Computed values

compound  symmetry  system  theory  remark  result
NbRhPtPd  I-4m2, no. 119  Rh(Nb)^0, supercell of 32 atoms  r2SCAN  -  density of states within about 0.4 eV of the Fermi level 0.732 states/eV per atom
hexagonal ZrP  P63/mmc  -  PBEsol  -  density of states within about 0.4 eV of the Fermi level 0.301 states/eV per atom
ordered Hg0.5Zn0.5Se  I-42d, no. 122  -  Stillinger-Weber (force field)  -  lowest optical phonon at the zone centre (negative if imaginary) 73.24 cm⁻¹
CsLiSeO4  F-43m  (110) surface, 5.8 Å film  PBEsol  -  surface energy 0.17 J/m2
(100)-oriented Sc5GeTe4 surface  I4/m, no. 87  t_film = 9.1 Å  LDA  doubtful: it includes the strain energy of another functional's geometry  surface energy 0.97 J/m2
In4SnTe5  I4/mmm, no. 139  -  r2SCAN  -  volume 30.7 Å³/atom
KGeO6I  P312  neutral I-on-Ge antisite, 54-atom cell  CAM-B3LYP  doubtful  net spin moment of the cell 1 μB
1T-PdSe2  P-3m1, no. 164  freestanding sheet, 4-layer slab  LDA  -  density of states within about 0.2 eV of the Fermi level 0.413 states/eV per atom
NaAgMnTe2  P3m1, no. 156  -  r²SCAN+rVV10  not the ground state  calculated widest gap near the Fermi level 1.065 eV; calculated gap between filled and empty levels 1.065 eV
(101)-oriented Hf4SiP surface  P4/mcc, no. 124  t_film = 6.0 Å  BLYP  -  work function 2.72 eV
Nb2RuSi2  C2/m  neutral H interstitial, 30-atom cell  PBEsol  -  calculated gap between filled and empty levels 0.000 eV
tetragonal SrTiO3  -  Ir(Ti), site fraction 1/8  PBEsol  -  substitution energy 7.59 eV
(11-20)-oriented RhCoNiAl3 surface  P3m1, no. 156  t_film = 8.2 Å  r2SCAN  -  density of states within about 0.2 eV of the Fermi level 0.452 states/eV per atom; spin polarisation near the Fermi level 1.35 %; largest spin moment on one atom 1.321 μB
MgCd2Zn4Te7  R3m  -  r²SCAN+rVV10  -  calculated widest gap near the Fermi level 1.305 eV; calculated gap between filled and empty levels 1.305 eV
Ti2Sn3SSe9  P1  neutral S-on-Se antisite (site 8 of 9), 30-atom cell  rVV10  -  density of states within about 0.4 eV of the Fermi level 0.390 states/eV per atom
Cu8Sn  I4/mmm  (110) surface, 11.0 Å film  HSE06  -  work function 4.35 eV
Hf4RhIn  P4/mmm, no. 123  -  OFR2  -  calculated band gap 0.00 eV
RhMnSe4  P-1  -  rev-vdW-DF2  -  density of states within about 0.4 eV of the Fermi level 0.523 states/eV per atom; spin polarisation near the Fermi level -2.67 %; largest spin moment on one atom 2.860 μB
(110)-oriented MgIrRhAl surface  F-43m, no. 216  t_film = 8.5 Å  LDA  doubtful: it includes the strain energy of another functional's geometry  surface energy 2.33 J/m2
(111)-oriented VCr surface  Fd-3m, no. 227  t_film = 10.0 Å  LDA  -  density of states within about 0.2 eV of the Fermi level 1.100 states/eV per atom
Zr2VCo2Cu  C2/m, no. 12  -  HSE12s  -  bulk modulus 156 GPa
La4Rh3  I-43d  neutral Rh-on-La antisite, 28-atom cell  mBEEF  -  density of states within about 0.4 eV of the Fermi level 0.606 states/eV per atom
(010)-oriented CaHOF surface  Pmn2_1, no. 31  t_film = 11.1 Å  r2SCAN  -  calculated band gap 5.67 eV
BeCd4Se4S  I-4, no. 82  -  PET-OMAD-S+D3(BJ) (machine-learned potential)  -  volume 23.9 Å³/atom
Ti2RuSi2  -  (100) film, about 9 Å thick (on the ordered crystal's own axes), with Hf for the outermost Ti  PBEsol  -  density of states within about 0.2 eV of the Fermi level 0.610 states/eV per atom
SrZnSi  P63/mmc  Ga substituting for Si, 1 in 8  SOGGA  -  density of states within about 0.4 eV of the Fermi level 0.352 states/eV per atom
Be4B  P4/nmm, no. 129  Zn(Be) (11-fold site), 12.5% Zn doping  r2SCAN  -  density of states within about 0.4 eV of the Fermi level 0.096 states/eV per atom
(001)-oriented Zr4N5 surface  C2/m, no. 12  t_film = 20.4 Å  HSE06  -  density of states within about 0.2 eV of the Fermi level 0.165 states/eV per atom
HgZn2O3  Fdd2  Ga substituting for Zn (site 1 of 3), 1 in 8  HSE06  doubtful  calculated widest gap near the Fermi level 0.517 eV
NiVO4  C2/m  (001) surface, 6.0 Å film  PBEsol  -  work function 6.49 eV
WMoS2Se2  -  Sb(Se) (next to 2 Mo and 1 W) in a sheet, site fraction 1/12  PBEsol  doubtful  work function 5.79 eV
tetragonal Cu2CdGeSe4  -  Ga(Cu), site fraction 1/8  PET-OMat-S (machine-learned potential)  -  substitution energy 0.47 eV